DFT results

The reaction Hf(OtBu)4 → Hf(OtBu)3* + OtBu* (Hf(OtBu)4 = tetrakis(tert-butoxo)hafnium) at a full inhibitor layer of butanethiol (bound by BuSH → C4H9S* + ½ H2; 6.1 per nm²) on clean W(110) (1.48 nm² slab cell, gas phase at 10 Pa) was studied in transition-state theory on optB88-vdW//r2SCAN+rVV10 (remark: not checked against measurements; a surface atom is drawn up, over an unknown barrier; from a constrained structure, not a true saddle; the final products' energy is unknown; with estimated vibrations), where its log₁₀ of the net reaction rate per surface site (s⁻¹) at 150 °C, side reactions ignored equals -116.2, its log₁₀ of the net reaction rate per surface site (s⁻¹) at 250 °C, side reactions ignored equals -95.4 and its log₁₀ of the net reaction rate per surface site (s⁻¹) at 350 °C, side reactions ignored equals -81.2.

The reaction O-H* + Y(MeCp)3 → O-Y(MeCp)2* + MeCpH (Y(MeCp)3 = tris(methylcyclopentadienyl)yttrium) at a full inhibitor layer of (dimethylamino)trimethylsilane (bound by SiMe3(NMe2) + H* → SiC3H9* + C2H7N; 2.5 per nm²), less one molecule per cell, on amorphous HfO₂ with 6.7 OH per 100 Å² of surface (1.19 nm² slab cell, gas phase at 10 Pa) was studied in transition-state theory on r2SCAN+rVV10 (remark: not checked against measurements; one patch of a glass that a learned potential made; with estimated vibrations), where its log₁₀ of the net reaction rate per surface site (s⁻¹) at 150 °C, side reactions ignored equals -6.3, its log₁₀ of the net reaction rate per surface site (s⁻¹) at 250 °C, side reactions ignored equals -5.8 and its log₁₀ of the net reaction rate per surface site (s⁻¹) at 350 °C, side reactions ignored equals -5.5.